Calculated properties

PET-OMat-S (machine-learned potential) run on GaAl5P5As (space group Cm, monoclinic) (remark: without LO-TO splitting) finished: highest-frequency Γ mode without LO–TO splitting = 434 cm-1
GGA-PBEsol run on TiTa4 (space group R-3m, rhombohedral), -3.6% biaxial (0001) strain at constant perpendicular cell length (remark: without LO-TO splitting) finished: highest-frequency Γ mode without LO–TO splitting = 218 cm-1